Crystal, Space group, System, Method, Remark, Result
CuPt-ordered GaInSb2, -, "ε_[11-20] = +1%, uniaxial", AM05, doubtful: it includes the strain energy of another functional's geometry, elastic strain energy 0.196 meV per atom
LuNbO4, P-4m2, -, DFT (PBE), -, mh* (harmonic average over directions) 1.492 mₑ